Computed values

With r2SCAN+U, we obtain for a (210)-oriented perovskite KNiF3 surface (a half-occupied layer of KF termination above NiF2) a filled surface states above valence top of 0.37 eV, an empty surface states below conduction bottom of 1.50 eV and a tensile surface stress averaged over directions of 0.2 N/m.
With r2SCAN+rVV10, we obtain for a (11-20)-oriented Cd1 Mg1 Se2 surface in R3m (Cd1 Mg1 Se2 termination above Cd1 Mg1 Se2, from the bulk band edges) an electron affinity of 4.29 eV.